DFT (r2SCAN) run on ZrNa2O3 [Fddd] finished: density = 4.17 g cm⁻³, ΔE vs. competing phases = -109 meV/atom, E_coh per atom = 5.53 eV per atom; vs measured: ZrNa2O3 (hexagonal): density = 4 g/cm³
DFT (r2SCAN) run on Zn2BeSi3As6 (010) [Fdd2] finished: surface formation energy = 0.82 J/m^2
DFT (r2SCAN) run on Al17Lu4Gd8Si3O45N3 [P1] finished: bulk modulus B = 188 GPa
r2SCAN+rVV10 run on AlSb [Pnnm] finished: magnetic moment per atom = 0.00 μ_B/atom
DFT (r2SCAN) run on NiMgGeO4 [Imma] finished: largest atomic magnetic moment = 1.64 Bohr magnetons, spontaneous magnetization = 0.00 T, energy change from FM to the most stable non-FM ordering = -12 meV per magnetic atom
r2SCAN+rVV10 run on TiTl4O4 [I-4] finished: bulk modulus B = 31 GPa
DFT (r2SCAN) run on gasparite-(La) (LaAsO4), (011) face finished: electron affinity (semilocal DFT) = 2.43 eV, E_vac − E_VBM (semilocal DFT) = 7.63 eV
r2SCAN+rVV10 run on Cs3SbSe3 [P213], (111) surface finished: surface formation energy = 0.27 J/m^2